compound; case; method; remark; XPS chemical shift of Co 2p3/2 from the substrate component [eV]
bare Co(0001); "surface Co atom (bonded to 9 Co, and to Zn of the adsorbate; level with the adsorbate-free surface's top heavy atom; one of 3 alike) beside the adsorbed product of the step ZnEt2 → ZnEt* + Et*, coverage 1.19 per nm²"; RPBE ΔSCF on r²SCAN+rVV10 geometries; "its lab check passed, but had no case like this; the product may have lower forms; about the mean of a spin-split line"; -0.11